Simulation summary

formula  system  theory  remark  result
a-In-Ga-O (cation ratio In:Ga = 2:1)  In atom (bonded to 6 O at 2.10 to 2.42 Å), pristine structure from quench run 5  LAK on r²SCAN geometries  such values missed their lab check, which had only other elements; a learned potential made the glass  quadrupole coupling C_Q of ¹¹⁵In 192 MHz
a-In-Zn-O (cation ratio In:Zn = 5:1)  In atom (neighbours O at 2.07, 2.13, 2.18 and 2.19 Å; H at 1.85 Å; nearest metal In at 3.15 Å; 1.85 Å from the defect) at an O vacancy holding two H (charge 0; as two H on metals; the missing O was bonded to 3 In; nearest metals In at 2.0 Å, In at 2.1 Å, In at 2.2 Å, In at 3.3 Å and Zn at 3.3 Å)  DFT (r2SCAN)  such values missed their lab check, which had only other elements; a learned potential made the glass  quadrupole coupling C_Q of ¹¹⁵In 138 MHz; field-gradient asymmetry η 0.78